* NaLi2BiBr6 (R3, #146): hybrid DFT (HSE06) theoretical VBM–CBM gap 4.25 eV
* Sr3Y2Ag2O5Se2 (I4/mmm): DD-RSH-CAM theoretical VBM–CBM gap 2.81 eV